Computed values

AuGaBrI₃ (P1), freestanding sheet, thickness of 2 layers / TASK / electron effective mass 1.83 electron masses
intermetallic Sr₁₉YAg₈Zn₄ (Cm) / vdW-DF-cx / density of states within about 0.4 eV of the Fermi level 0.851 states/eV per atom
TiRh2, (010) film, about 8 Å thick, with Co for the outermost Rh / DFT-r2SCAN (remark: doubtful) / theoretical band gap 0.00 eV
infinite-layer SrCuO₂ (P4/mmm), substitutional As on the Cu site (AsCu), substituted fraction x = 1/8 / PET-OMAD-S (machine-learned potential) / substitution energy -0.56 eV
iridium platinum silicide IrPtSi (F4̄3m), (110) slab, 8.0 Å thick / DFT-HSE06 (remark: doubtful: it includes the strain energy of another functional's geometry) / surface energy 2.28 J/m²
Sc4Ga3Si (Pmm2), neutral Sc vacancy (next to 3 Ga and 4 Si), 32-atom cell / mBEEF / density of states within about 0.4 eV of the Fermi level 0.673 states/eV per atom
tantalum cobalt telluride TaCoTe₂ (P2₁/c), substitutional Se on the Te site (SeTe) (5-fold site), substituted fraction x = 1/16 / r2SCAN+rVV10 / density of states within about 0.4 eV of the Fermi level 0.633 states/eV per atom
titanium gallium oxide Ti₆Ga₂O (Fm3̄m), (111) slab, 13.9 Å thick / DFT-r2SCAN / mean distance to the nearest neighbour 2.255 Å / distance between the film's outermost nuclei 11.93 Å / shortest distance between two atoms 2.057 Å
intermetallic Ti₆CuAl₂ (P6̄2m) / DFT (LDA) / density of states within about 0.4 eV of the Fermi level 1.160 states/eV per atom
CV₂ (P3̄m1), substitutional Y on the vanadium site (Y_V), substituted fraction x = 1/18 / PET-OMAD-S (machine-learned potential) / substitution energy 2.66 eV
yttrium molybdenum nitride YMoN₃ (P2₁/m) / optB86b-vdW (remark: doubtful) / hole mass (harmonic mean over directions) 0.746 m_e
intermetallic NbW₂ (P2₁/m) / DFT-r2SCAN / volume 16.5 Å³ per atom
Nb4ZnSnC2 (P-6m2), (11-20) surface, 7.9 Å film / DFT-HSE06 / density of states within about 0.2 eV of the Fermi level 0.459 states/eV per atom
palladium tin silicide Pd₆Sn₂Si (P6̄2m) / PET-MAD-S 1.6 (machine-learned potential) / elastic constant C44 52.68 GPa / Poisson's ratio (Hill average) 0.373 / longitudinal speed of sound in a polycrystal 4.251 km/s / transverse speed of sound in a polycrystal 1.916 km/s / elastic Debye temperature 254.5 K
Cs2PuO2Cl4 (C2/m), (001) surface, 11.8 Å film / HSEsol / largest spin moment on one atom 1.679 μB
potassium chromium oxide KCr₃O₈ (P1̄), neutral Cr vacancy defect (VCr) (6-fold site), 36-atom simulation cell, with respect to the elemental phases / DFT-HSE06 (remark: doubtful: two programs disagree under PBEsol) / formation energy 10.54 eV